Calculated properties

* Zn2SO4 (space group P2/c): r2SCAN (remark: doubtful: it includes the strain energy of another functional's geometry) formation enthalpy -1.32 eV per atom
* AlTa2W8 (space group C2/m): PBEsol formation enthalpy -0.01 eV per atom
* Na2AlCoO4 (space group P2/m): PBEsol formation enthalpy -2.01 eV per atom
* Sr2MgIn3 (space group Cm): r2SCAN formation enthalpy -0.52 eV per atom
* Ca4AgGeN2 (space group Amm2): rSCAN (remark: doubtful: it includes the strain energy of another functional's geometry) formation enthalpy -0.76 eV per atom
* Y2Fe17C3 (space group R-3m): PBE formation enthalpy -0.09 eV per atom
* Ni4Rh (space group I4/m): vdW-DF-cx (remark: doubtful: it includes the strain energy of another functional's geometry) formation enthalpy 0.02 eV per atom
* Zr6PtSn (space group Pm-3): PBEsol formation enthalpy -0.53 eV per atom
* CdHg3PbSe5 (space group Imm2): WC (remark: doubtful: it includes the strain energy of another functional's geometry) formation enthalpy -0.31 eV per atom
* InGaAl2N3P (space group Imm2): PET-OMat-S (machine-learned potential) formation enthalpy -0.51 eV per atom
* Hf2Fe2In (space group P4/mbm): AM05 (remark: doubtful: it includes the strain energy of another functional's geometry) formation enthalpy -0.19 eV per atom
* FePd3B4 (space group Pmm2): r2SCAN (remark: doubtful: it includes the strain energy of another functional's geometry) formation enthalpy 0.01 eV per atom
* Mg3Hg3Se4Te2 (space group P3m1): r2SCAN formation enthalpy -0.75 eV per atom
* RaZn2P2 (space group P-3m1): HSE06 (remark: doubtful: it includes the strain energy of another functional's geometry) formation enthalpy -0.67 eV per atom
* Ni2CuSn (space group F-43m): r2SCAN formation enthalpy -0.02 eV per atom
* ZrTi3C2Se2 (space group P3m1): MS-PBEl formation enthalpy -1.13 eV per atom